Simulation summary

clean Mo(110) surface versus an a-SiO2 surface with 4.1 OH groups per nm², initial uptake of Mo(CO)6 after the inhibitor butanoic acid (100 Pa; a layer with a one-molecule gap in each cell wherever it stays), precursor at 10 Pa | transition-state theory on rev-vdW-DF2//r2SCAN+rVV10 (no better than guessing on published processes) (remark: this method missed its lab check on sticking probabilities; first steps on ideal surfaces, not a film's selectivity; one patch of a glass that a learned potential made; the limits are for a further step that takes 1 s or no time; the slab has a lower form; this approach missed its lab check on selectivity; uptake on Mo(110) is rough; uptake on SiO2 is rough) | lower limit of log10 of the uptake rate on Mo(110) over that on SiO2 (150 °C) 5.8 | lower limit of log10 of the uptake rate on Mo(110) over that on SiO2 (250 °C) 1.7 | upper limit of log10 of the uptake rate on Mo(110) over that on SiO2 (150 °C) 11.1 | upper limit of log10 of the uptake rate on Mo(110) over that on SiO2 (250 °C) 8.2